Within r²SCAN, RuB (I41md) is found to have a volume per atom of 10 Å3/atom. Within r²SCAN, Hf2VS4 (hafnium vanadium sulfide) (C2/m) is found to have a volume per atom of 19 Å3/atom. Within r2SCAN+rVV10, Ba5Sb3F (I4/mcm) is found to have a volume per atom of 38 Å3/atom. intermetallic DyOs2 (P63/mmc) was studied in r²SCAN, where its volume per atom equals 18 Å3/atom.